DFT results

We ran GFN1-xTB (tight binding) on Si₃GeSn₂ [Imm2] (+1% biaxial strain in the (001) plane) and found that its strain energy per atom is 1.229 meV per atom and its mean biaxial stress (tension positive) is 0.848 GPa.
When L12 Pt3Mn [Pm-3m] (spins alternating (111) planes) is calculated with GGA-PBEsol, the net magnetic moment μ is 0.00 Bohr magnetons per atom. When Pt3Mn (Cu3Au type, Pm-3m) is measured, the saturation moment per atom is 1.03 μB (77 K).
When ordered W₀.₅Mo₀.₅O₃ [P2₁/m] (at 12 GPa) is calculated with GGA-PBEsol (remark: doubtful: the gap is so narrow that the bands may be crossed or inverted), the computed band gap E_g is 0.03 eV.
We ran PET-OMAD-S+D3(BJ) (machine-learned potential) on ZrRuN₂ [R3̄m] (-1% biaxial strain in the (0001) plane) and found that its volume is 10.0 Å3/atom.
We ran GGA-PBEsol on a sheet of InGaSe2 (+3.2% uniaxial strain along a shortest lattice vector, other dimensions held) and found that its strain energy per atom is 6.280 meV per atom and its uniaxial stress (tension positive) is 1.777 N/m.
When Rb5CuSe3 [P-62m] (+1% biaxial strain in the (11-20) plane) is calculated with GGA-PBE, the minimum optical phonon frequency ω_min at the Γ point (imaginary modes negative) is 25.91 1/cm.
When half-Heusler NiFeSb is calculated with GGA-PBEsol (remark: not the ground state), the density of states N(E) averaged over approximately E_F ± 0.2 eV is 1.869 states/eV per atom, the Fermi-surface average of v_F is 1.691 10⁵ m/s, the spin polarization near the Fermi level is -78.96 %, the VRH shear modulus G is 27.86 GPa, the E_VRH is 77.95 GPa and the elastic constant C11 is 155.3 GPa.
When Sc₂InGaSe₆ [R3] (+2% biaxial strain in the (0001) plane) is calculated with r²SCAN, the volume is 24.7 Å3/atom.
When GaAlSe3 [Cm] is calculated with AM05, the formation energy per atom is -0.60 eV/atom.
When Bi₂Zn [I4/mmm] is calculated with PBE+D3(BJ), the volume is 25.6 Å3/atom.
When Ti₄AlSi₃ [Pm] (-0.8% biaxial strain in the (010) plane) is calculated with MACE-MPA-0 (machine-learned potential), the strain energy per atom is 1.479 meV per atom and the mean biaxial stress (tension positive) is -1.983 GPa.
We ran GGA-PBE on ZrO2 [Pca21] (+2% biaxial strain in the (100) plane) and found that its total (electronic + ionic) dielectric constant is 33.0. When unstrained ZrO2 (phase not stated) is measured, the static permittivity is 25 (approximate value).
When KSrCl₃ [P4/mbm] is calculated with r²SCAN, the electron effective mass is 0.46 m0.
We ran GGA-PBE on Zr4TiN5 [C2/m] (+3% biaxial strain in the (001) plane) and found that its density of states N(E) averaged over approximately E_F ± 0.2 eV is 0.399 states/eV per atom and its mean biaxial stress (tension positive) is 13.23 GPa.
When Fe₂ZrWO₈ [Amm2] is calculated with LDA+U (remark: not the ground state), the net magnetic moment μ is 0.83 Bohr magnetons per atom.
When Si2CO6 [C2] (at 6 GPa) is calculated with HSE06@PBE, the computed band gap E_g is 8.78 eV.